Simulation summary

compound  system  method  remark  result
gaseous GaCl2(Me-amd)  name: dichloro(N,N'-dimethylacetamidinato)gallium  ωB97M-V//ωB97X-D3(BJ)  -  change in the cation's energy on relaxing from the neutral's geometry -0.30 eV
gaseous ZnF  name: zinc monofluoride  ωB97M-V//ωB97X-D3(BJ)  -  change in the cation's energy on relaxing from the neutral's geometry -0.10 eV; change in the anion's energy on relaxing from the neutral's geometry -0.11 eV
gaseous Co(CO)2(NO)(PH3)  name: dicarbonyl(nitrosyl)(phosphine)cobalt  ωB97M-V//ωB97X-D3(BJ)  spin-contaminated  change in the cation's energy on relaxing from the neutral's geometry -0.88 eV; change in the anion's energy on relaxing from the neutral's geometry -0.42 eV
gaseous LuBr3  name: lutetium tribromide  ωB97M-V//ωB97X-D3(BJ)  -  change in the cation's energy on relaxing from the neutral's geometry -0.71 eV; change in the anion's energy on relaxing from the neutral's geometry -0.11 eV
gaseous Htfac  name: trifluoroacetylacetone (enol)  ωB97M-V//ωB97X-D3(BJ)  -  change in the cation's energy on relaxing from the neutral's geometry (the cation is rearranged) -0.57 eV; change in the anion's energy on relaxing from the neutral's geometry -0.47 eV
gaseous Mo(CO)5(OH2)  name: aquapentacarbonylmolybdenum  ωB97M-V//ωB97X-D3(BJ)  -  change in the cation's energy on relaxing from the neutral's geometry -0.43 eV; change in the anion's energy on relaxing from the neutral's geometry (the anion is in loosely held pieces) -0.52 eV
gaseous Ti(NMe2)2(OH)2  name: bis(dimethylamido)dihydroxotitanium  ωB97M-V//ωB97X-D3(BJ)  -  change in the cation's energy on relaxing from the neutral's geometry -0.92 eV
gaseous ZrF4(AsH3)  name: (arsine)tetrafluorozirconium  ωB97M-V//ωB97X-D3(BJ)  -  change in the cation's energy on relaxing from the neutral's geometry (the cation is in loosely held pieces) -1.83 eV